Simulation summary

Within HISS, a (110)-oriented CrNb$_{3}$ surface (space group Fm$\bar{3}$m) (6.7 Å film) is found to have an E$_{vac}$ − E$_{F}$ of 4.67 eV.

A (11$\bar{2}$0) surface slab of NiLaSi$_{2}$ (about 8 Å thick (on the ordered crystal's own axes)) was studied in HISS, where its E$_{vac}$ − E$_{F}$ equals 3.72 eV.